bare bixbyite In2O3(111), top In atom (originally bonded to 5 O) carrying 3 Cl (the surface has 3 H on its O atoms), 1.78 nm² cell / r2SCAN+rVV10 (remark: a state may be metastable) / Bader charge of the In atom 1.79 e / total Bader charge of the ligands -1.84 e / outward displacement of the In atom -0.04 Å / length of the In atom's shortest bond to the surface 2.02 Å / number of the In atom's remaining bonds to the surface 2